Computed values

rupture of the Ga–O linkage of Ga(OH)2(H2O)–OSi(OH)3 (a molecular model of gallium silicate) on reaction with HCl in water, microsolvated by 3 additional H2O, c(preassociated etchant) = 1 mol/L, entering ligand first adds to the metal center; r2SCAN-D4/SMD//B3LYP-D4 (remark: this method missed its lab check; the change with temperature is unreliable; the metal has fewer neighbors than in many solids, so may react far more easily than its film; the metal may hold too few waters; ωB97M-V's barriers on metals are below measured ones; forms with a further bridge, which can be much lower, were left out); base-10 logarithm of the per-bond Eyring rate in s⁻¹ at 80 °C and a pre-associated etchant concentration of 1 mol L⁻¹ 8.4
the aqueous cleavage of the Si-O bond of Si(CH3)3-OSiH3 (a cluster model of a low-k organosilicate) by HF with H3O⁺, 3 further explicit waters, etchant at 1 mol/L, its parts already together, direct path with no adduct; ωB97M-V/C-PCM//B3LYP-D4 (remark: this method missed its lab check; the change with temperature is unreliable); base-10 logarithm of the per-bond Eyring rate in s⁻¹ at 80 °C and a pre-associated etchant concentration of 1 mol L⁻¹ -0.5
water-induced Si–O bond rupture facilitated by aqueous HF in the organosilicate low-k model compound Si(CH3)3-OSiH3, 3 more waters included explicitly, 1 mol dm⁻³ etchant, proceeds directly with no adduct; r2SCAN-D4/SMD//B3LYP-D4 (remark: this method missed its lab check; the change with temperature is unreliable); log10(k_Eyring/s⁻¹) per bond at 80 °C with 1 mol/L etchant -4.5
aqueous cleavage of the Si-O bond of SiH-O at a corner of the cage Si4O6, whose other corners bear H (a cluster model of hydrogen silsesquioxane) by water, associative pathway in pure water, 3 extra explicit H2O; r2SCAN-D4/SMD//B3LYP-D4 (remark: this method missed its lab check; the change with temperature is unreliable); log10 of the Eyring rate constant per bond (s⁻¹) in pure water at 80 °C 5.7; log10 of the Eyring rate constant per bond (s⁻¹) in pure water at 160 °C 5.5